First-principles data

r2SCAN meta-GGA run on Ta3Mn3Sb2 [Pmm2], Ta_Sb^{0} center (site 1 of 2), cell size N_atoms = 32 finished: density of states within about 0.4 eV of the Fermi level = 0.824 states/eV per atom, spin polarisation near the Fermi level = -2.63 %, net spin moment of the cell = 31.32 μB, largest spin moment on one atom = 3.358 μB
r2SCAN meta-GGA run on HfTiIr2Si4 [Pm] finished: density of states within about 0.4 eV of the Fermi level = 0.463 states/eV per atom
r2SCAN meta-GGA run on Pd4Ni2Ge3 [Amm2], Li_Pd center (site 3 of 3), 12.5% Li doping finished: density of states within about 0.4 eV of the Fermi level = 0.237 states/eV per atom
DFT-LDA run on ordered HfSe1.5Te0.5 [P3m1], V_Se^{0} center (site 2 of 3), cell size N_atoms = 24 finished: density of states within about 0.4 eV of the Fermi level = 0.337 states/eV per atom
PW91 run on Hf5Al2C3 [R-3m], Ta_Hf center (site 1 of 3), 6.67% Ta doping finished: density of states within about 0.4 eV of the Fermi level = 0.282 states/eV per atom
DFT (PBE) run on Rh3IrO8 [C2/m], In substituting for Rh (site 1 of 2), 1 in 6 finished: density of states within about 0.4 eV of the Fermi level = 0.551 states/eV per atom
DFT-LDA run on TaW2ZrSe5S3 [Pm] finished: density of states within about 0.4 eV of the Fermi level = 0.503 states/eV per atom
r2SCAN meta-GGA run on PtNiSi2 [P4mm] finished: density of states within about 0.4 eV of the Fermi level = 0.261 states/eV per atom
DFT (PBE) run on Co2Al5 [C2/m], Fe_Co center, 12.5% Fe doping finished: density of states within about 0.4 eV of the Fermi level = 0.427 states/eV per atom
DFT (PBE) run on ordered Sn0.25Ge0.75 [P63mc], Al_Sn center, 12.5% Al doping finished: density of states within about 0.4 eV of the Fermi level = 0.123 states/eV per atom
r2SCAN+rVV10 run on Pt4S2Se5Te [Cm], As_S center (site 1 of 2), 25% As doping finished: density of states within about 0.4 eV of the Fermi level = 0.207 states/eV per atom
DFT-LDA run on MoTe2, neutral Mo vacancy in a sheet, 36-atom cell finished: density of states within about 0.4 eV of the Fermi level = 0.395 states/eV per atom
DFT-LDA run on W3VS8 [P-6m2] finished: density of states within about 0.4 eV of the Fermi level = 0.209 states/eV per atom, largest spin moment on one atom = 0.000 μB
DFT (PBE) run on Co4Al3Fe [Im-3m], neutral Co vacancy, 32-atom cell (remark: doubtful: the average over energy may be far from the value at the Fermi level itself, and can even change the other way) finished: density of states within about 0.4 eV of the Fermi level = 0.534 states/eV per atom, spin polarisation near the Fermi level = 16.86 %
DFT (PBE) run on TaMo3S4Se4 [P3m1], Mo_Se^{0} center (site 2 of 4), cell size N_atoms = 36 finished: density of states within about 0.4 eV of the Fermi level = 0.320 states/eV per atom
r2SCAN meta-GGA run on Pd3PtHg2Te6 [C2/m] finished: density of states within about 0.4 eV of the Fermi level = 0.260 states/eV per atom, energy of mixing from Pt2HgTe3 and Pd2HgTe3 in the P-3m1 structure = 1.610 meV/atom
vdW-DF-cx run on Si5C [I-4m2], N_C center, 1/5 substitution finished: density of states within about 0.4 eV of the Fermi level = 0.130 states/eV per atom
r2SCAN meta-GGA run on Pt3PdSi4 [Pm], V_Pt^{0} center (site 1 of 3), cell size N_atoms = 32 finished: density of states within about 0.4 eV of the Fermi level = 0.244 states/eV per atom
DFT (PBE) run on Ga3PSb2 [P3m1], Ga_i^{0} center, cell size N_atoms = 24 finished: density of states within about 0.4 eV of the Fermi level = 0.132 states/eV per atom
MS2 run on hexagonal ReB2 [P63/mmc], O_i^{0} center, cell size N_atoms = 54 finished: density of states within about 0.4 eV of the Fermi level = 0.202 states/eV per atom
r2SCAN meta-GGA run on Ta6CN2 [P312] finished: density of states within about 0.4 eV of the Fermi level = 0.291 states/eV per atom
r2SCAN meta-GGA run on C15 ZrZn2, Y_Zr center, 1/8 substitution finished: density of states within about 0.4 eV of the Fermi level = 0.903 states/eV per atom
DFT (PBEsol) run on ordered Ga0.5Al0.5 [R-3m] (remark: doubtful) finished: density of states within about 0.4 eV of the Fermi level = 0.370 states/eV per atom
r2SCAN meta-GGA run on Sn2GeSi7 [Cm], neutral Si vacancy (site 1 of 7), 30-atom cell (remark: doubtful: a label or description may not fit the structure that was computed) finished: density of states within about 0.4 eV of the Fermi level = 0.181 states/eV per atom